Calculated properties

Task: estimate the r2SCAN+rVV10 result for KHf2S4 (P2/m).
Answer: mean Bader charge on potassium atoms 0.83 e, mean Bader charge on hafnium atoms 2.12 e and mean Bader charge on sulfur atoms -1.27 e

Q: What does DFT-r2SCAN give for Cr₂Ru (Fd3̄m)?
A: The C11 is 408 GPa, the C12 is 208 GPa and the C44 is 150 GPa.